PBE0-D3(BJ)//ωB97X-D3(BJ) predicts that the gas-phase dissociative electron attachment e⁻ + MoHCl → MoCl + H⁻ (remark: not checked against measurements) has a thermodynamic energy threshold E_thr at 0 K of 1.78 eV.

B2GP-PLYP-D3(BJ)//ωB97X-D3(BJ) predicts that the gas-phase dissociative ionization e⁻ + GeCl(OH) → GeCl⁺ + OH + 2 e⁻ (remark: not checked against measurements) has a thermodynamic energy threshold E_thr at 0 K of 11.79 eV.

CCSD(T)//ωB97X-D3(BJ) predicts that the gas-phase dissociative ionization e⁻ + GaMe3(PH3) → GaMe3⁺ + PH3 + 2 e⁻ (remark: not checked against measurements) has a thermodynamic energy threshold E_thr at 0 K of 8.96 eV.

ωB97M-V//ωB97X-D3(BJ) gives Br⁻ formation from gaseous CFClBr by electron-induced ion-pair dissociation, leaving CFCl⁺ (remark: not checked against measurements) a thermodynamic energy threshold E_thr at 0 K of 8.62 eV.

ωB97M-V//ωB97X-D3(BJ) predicts that the gas-phase DEA channel RhCl(CO) + e⁻ → RhCl⁻ + CO (remark: not checked against measurements; a ground state's spin is unsure; spin-contaminated) has a thermodynamic energy threshold E_thr at 0 K of 0.19 eV.

B2GP-PLYP-D3(BJ)//ωB97X-D3(BJ) gives the gas-phase electron-impact dissociative ionization SiOCl(OH) + e⁻ → OH⁺ + SiOCl + 2e⁻ (remark: not checked against measurements) a thermodynamic energy threshold E_thr at 0 K of 18.13 eV.

B2GP-PLYP-D3(BJ)//ωB97X-D3(BJ) predicts that the gas-phase DEA channel BH(NH2)2 + e⁻ → BH(NH2)⁻ + NH2 (remark: not checked against measurements) has a thermodynamic energy threshold E_thr at 0 K of 5.72 eV.

r2SCAN-D4//ωB97X-D3(BJ) gives the gas-phase dissociative electron attachment e⁻ + FeCpH(CO)2 → FeH(CO)2 + Cp⁻ (remark: not checked against measurements; the double hybrid and the other functionals disagree; a ground state's spin is unsure) a thermodynamic energy threshold E_thr at 0 K of 2.93 eV.